compound; symmetry; theory; remark; ΔH_f [eV atom⁻¹]
InMg4AgLa; No. 123; PBEsol+D3(BJ); -; -0.21
Pt5ScSi; No. 123; LDA; -; -0.98
ordered GeS1.25Se0.75; No. 6; r2SCAN+D3(BJ); -; -0.28
Hf2ZrMoN4; Pmmm; SevenNet-l3i5 (machine-learned potential); -; -1.37
Si2Ge3C; No. 44; revTPSS; doubtful: it includes the strain energy of another functional's geometry; 0.30
Ir2ZnSe4; No. 227; PET-OMAD-S (machine-learned potential); -; -0.38
InPt2Zr; No. 225; PBEsol; -; -0.82
SnIn3Rh2; No. 42; PBEsol; -; -0.38